Computed values

DFT (PBE) run on Ag2PtCl6 in P-31m finished: magnetization M = 0.00 μ_B/atom
DFT (r2SCAN) run on LaPO4 in I41/a finished: magnetization M = 0.00 μ_B/atom
DFT (r2SCAN) run on KRuF4 in Cmcm finished: magnetization M = 0.00 μ_B/atom
r2SCAN+rVV10 run on CsGa(CN2)2 in I4/mcm finished: magnetization M = 0.00 μ_B/atom